Computed values

- NbRh3 (space group Pm-3m), (311) surface, 3.5 Å film: r2SCAN+rVV10 mean density of states in a window of roughly ±0.2 eV centred on EF 1.374 states/eV per atom
- BaMg2PtAu (100) surface (space group #107), film 4.4 angstroms in thickness: HSE06 (remark: doubtful) mean density of states in a window of roughly ±0.2 eV centred on EF 0.587 states/eV per atom
- Ti2NbSi6 (space group #21): BEEF-vdW mean density of states in a window of roughly ±0.2 eV centred on EF 0.311 states/eV per atom
- TaNb4Mo5 (space group P4/mmm), (110) surface, 6.8 Å film: r2SCAN+SOC mean density of states in a window of roughly ±0.2 eV centred on EF 1.100 states/eV per atom
- D023 MgAg3 (space group #139): HSE06 mean density of states in a window of roughly ±0.2 eV centred on EF 0.208 states/eV per atom
- Ca4Mg (space group P-421c), (001) surface, 11.5 Å film: r2SCAN mean density of states in a window of roughly ±0.2 eV centred on EF 1.103 states/eV per atom
- CeRuSi3 (100) surface (space group #107), film 8.3 angstroms in thickness: PBEsol mean density of states in a window of roughly ±0.2 eV centred on EF 1.376 states/eV per atom
- VCo2NiSi5 (space group P3m1), (11-20) surface, 7.5 Å film: r2SCAN mean density of states in a window of roughly ±0.2 eV centred on EF 0.407 states/eV per atom
- Ag7Zn2Ga2 (010) surface (space group #44), film 11.7 angstroms in thickness: HSE06 mean density of states in a window of roughly ±0.2 eV centred on EF 0.241 states/eV per atom
- Ta4W3Mo4 (100) surface (space group #12), film 14.3 angstroms in thickness: HSE06 mean density of states in a window of roughly ±0.2 eV centred on EF 0.639 states/eV per atom
- Pd8SnSb2 (110) surface (space group #12), film 7.8 angstroms in thickness: BEEF-vdW mean density of states in a window of roughly ±0.2 eV centred on EF 0.555 states/eV per atom
- Ti2CSb (11-20) surface (space group #166), film 9.6 angstroms in thickness: SCAN+rVV10 mean density of states in a window of roughly ±0.2 eV centred on EF 0.634 states/eV per atom